quartz (silica) in P3_221, #154, Mg_Si–V_O complex, net spin 0 μB at charge 0 and 1 μB at charge -1, in a metastable form at charge -1 | DD-r2SCAN (remark: such values missed their lab check) | relaxation energy (charge 0, from the geometry of charge -1) 3.15 eV
subsurface N interstitial in Cu(100), the most weakly bound atom of an adsorbed layer of 5.1 N atoms/nm² (3 per cell), with the others left on the surface, most stable site up to 2.15 Å deep | rev-vdW-DF2 | height of N above the clean surface's top atoms -0.40 Å | distance from N to the nearest Cu 1.85 Å | distance from N to the nearest other N of the layer 3.55 Å | Bader charge of N -1.12 e
4H-SiC in P63mc, Sc on Si's site next to Sc on Si's site, 4H polytype, charge -1, spin 1/2, on the quasi-cubic site of Si and the quasi-cubic site of Si, about C1 symmetry, nucleus: Sc with 4 C at 2.09 to 2.14 Å, part of the defect, 2.09 Å from the atom with the most spin | PBEsol on HSE06 geometries (remark: not checked against measurements) | quadrupole coupling eQVzz/h of ⁴⁵Sc -8.53 MHz
amorphous multicomponent oxide with In, Ga and Zn cations in a mole ratio of 10:1:1, O atom (bonded to 2 In and 1 Ga; 3.16 Å from the defect) at an O vacancy with one H 2.7 Å away (charge -1; as H on metal; the missing O was bonded to 3 In; the metals nearest to the vacant site are Ga at 1.6 Å, In at 2.1 Å, In at 2.1 Å, In at 2.2 Å and In at 3.9 Å) | DFT (r2SCAN) (remark: not checked against measurements; a learned potential made the glass; it may ionize in a larger cell; metals trap two of the electrons, and in HSE06 such forms are almost never as stable as charge +1; without the cell's charged background, about 0.2 eV higher per unit of positive charge; with the core hole its sign may differ) | initial-state O 1s binding-energy shift (relative to its element's mean in the defect-free film) 0.40 eV | initial-state O 1s binding-energy shift (relative to the same atom without the defect) -0.10 eV
β-Si3N4(0001) terminated with 6.0 NH2 and 6.0 NH groups per nm², reaction N-H* + ZrCp(NMe2)3 → N-Zr(NMe2)3* + CpH (first ligand exchange), 1.50 nm² cell | transition-state theory on HSE06-D3(BJ)//r2SCAN+rVV10 with a ωB97M-V cluster correction (remark: r2SCAN+rVV10 missed its lab check on barriers; a higher saddle may lie on the way) | log10 of the rate constant of crossing the barrier in s⁻¹ (from the adsorbed state, 100 °C) -15.8 | log10 of the rate constant of crossing the barrier in s⁻¹ (from the adsorbed state, 200 °C) -9.7 | log10 of the rate constant of crossing the barrier in s⁻¹ (from the adsorbed state, 300 °C) -5.8 | log10 of the rate constant of crossing the barrier in s⁻¹ (from the adsorbed state, 400 °C) -3.0
LiF(100), ligand transfer F* + BBr3 → Br* + BFBr2, which hands Br to a top Li atom (originally bonded to 5 F), 1.18 nm² cell | r2SCAN+rVV10 (remark: this method missed its lab check on barriers; a lower path may exist; the saddle may be that of another motion) | activation barrier (from the adsorbed state) 0.49 eV | transition-state energy (relative to the separated reactants) -0.34 eV | reverse barrier (from the adsorbed state) 0.52 eV
amorphous In-Zn oxide (In:Zn = 2:1), O atom (bonded to 2 In and 2 Zn; 3.98 Å from the defect) at interstitial H (charge -1; as a hydroxyl; nearest metals In at 2.4 Å, In at 2.5 Å, Zn at 2.6 Å, In at 2.7 Å and In at 2.8 Å) | DFT (r2SCAN) (remark: such values missed their lab check; a learned potential made the glass; it may ionize in a larger cell; metals trap two of the electrons, and in HSE06 such forms are almost never as stable as charge +1; includes a lasting rearrangement of the glass) | quadrupole coupling C_Q of ¹⁷O 2.39 MHz | field-gradient asymmetry η 0.79
theta-alumina in C2/m, #12, Si_Al–H_i complex, charge +1, spin 1/2, on the Al site with 4 O at a mean 1.77 Å, about C1 symmetry | PBEsol on HSE06 geometries (remark: this charge is never the stable one) | net spin on all the Al atoms 0.06 electrons | net spin on all the H atoms 0.44 electrons | net spin on all the O atoms 0.44 electrons | net spin on all the Si atoms 0.06 electrons